DFT results

PBEsol+D3 predicts that a (110) slab of 3C-SiC (F-43m, cubic) (4.6 Å film with H-terminated surfaces) has an ionization energy of 5.26 eV.

r2SCAN meta-GGA gives a (11-20) slab of KSn2AsBr2 (P-6m2, hexagonal) (film thickness 4.2 Å) an ionization energy of 4.60 eV.